formula, symmetry, case, theory, remark, result
a free-standing (11-20) film of 7 cation layers cut from wurtzite (P63mc) GaN, -, bare, r²SCAN+rVV10, not checked against measurements, surface energy (mean of both faces) 2.2 J/m²; energy relative to the bulk wurtzite (P63mc) phase 559.1 meV per cation; magnitude of the difference between its faces' vacuum levels 0.00 eV
bare Cu(111), -, "C atom (in CH3Cl2Si; bonded to 3 H and Si) of reacted SiMeCl3 (split into CH3Cl2Si (on Cu) and Cl (on Cu)), coverage 1.14 per nm²", PBEsol ΔSCF on r²SCAN+rVV10 geometries, "its lab check passed, but had no case like this; other products may be lower", "core-level C 1s binding energy (from the Fermi level, calibrated to one measured line) 283.85 eV"
diamond cubic Si, Fd-3m, -, r²SCAN + Boltzmann transport (3- and 4-phonon and isotope scattering), only informally compared with measurements, lattice thermal conductivity at 300 K (free paths limited by boundaries to 20 nm) 17.9 W/(m K); lattice thermal conductivity at 300 K (free paths limited by boundaries to 100 nm) 46.1 W/(m K); lattice thermal conductivity at 300 K (free paths limited by boundaries to 1000 nm) 94.9 W/(m K)
InGaZnO4 (amorphous), -, "Ga atom (bonded to 4 O at 1.82 to 1.88 Å), defect-free quenched configuration #3", LAK on r²SCAN geometries, "such values missed their lab check; a learned potential made the glass; the sign means little, as η is near 1", quadrupole coupling C_Q of ⁷¹Ga 9.9 MHz